{"compound": "Si(nPr)(OMe)3 adsorbed on amorphous SiO2 with 4.1 OH per nm²", "system": "adsorbed without dissociation, 0.69/nm²", "method": "ωB97M-V//r2SCAN+rVV10", "remark": "the same calculation in r2SCAN+rVV10 missed its lab check; one small patch, and a learned potential made the glass; the surface is metastable, as it has a lower form", "ΔE_ads (negative means binding) [eV]": -1.47}